LiHAlPO5 (P-1), Sb substituting for P, 1 in 4 by PBEsol → substitution energy 5.41 eV
hexagonal Zn3Ni2IrZr3 (P-62m, #189), (10-10) surface, film thickness 18.3 Å by HSE06 → computed energy gap 0.00 eV
WTaAs3 (C2/m), (100) surface, 11.0 Å film by HSE12s → average DOS within approximately ±0.2 eV of the Fermi level 0.430 states/eV per atom
orthorhombic ordered W0.75Mo0.25C (Imm2, #44) by r2SCAN+SOC → average DOS within approximately ±0.2 eV of the Fermi level 0.152 states/eV per atom
L21 FeCo2Si, point defect Li_Co, 1-in-16 replacement by GAM → average DOS within approximately ±0.4 eV of the Fermi level 0.614 states/eV per atom, spin polarization near the Fermi level -49.54 %, total magnetic moment per cell 44.2 μB, highest spin magnetic moment among all atomic sites 2.972 μB
tetragonal SnRh6W (P4/mmm, #123) by HSE06 → average DOS within approximately ±0.4 eV of the Fermi level 0.408 states/eV per atom
hexagonal CoFe2 (P-6m2, #187) by PBEsol → unit-cell parameter a 2.426 Å, c-axis length 11.57 Å
MoSi2-type Au2Al (I4/mmm), (101) surface, 12.4 Å film by r2SCAN+SOC → average DOS within approximately ±0.2 eV of the Fermi level 0.239 states/eV per atom
Ag5Cu4 (I4mm), neutral Ag vacancy (site 4 of 5), 36-atom cell, Ag-rich by r²SCAN → formation enthalpy 0.90 eV
monoclinic Al8Mo2Nb (C2/m, #12), (100) surface, film thickness 9.1 Å by HSE06 (remark: doubtful: it includes the strain energy of another functional's geometry) → surface energy 2.25 J/m^2
ScTaCo2Bi2 (Pmn21), (100) surface, 4.3 Å film by r²SCAN → computed energy gap 0.28 eV
trigonal Pd2Co5Fe (P3m1, #156), (11-20) surface, film thickness 3.8 Å by EAM (force field) → surface energy 2.03 J/m^2